First-principles data

PBE run on Co6PdPtSi8 in R3, no. 146 (remark: doubtful: it includes the strain energy of another functional's geometry) finished: mixing energy relative to Co3PtSi4 and Co3PdSi4 in the R3 structure = -0.406 meV atom⁻¹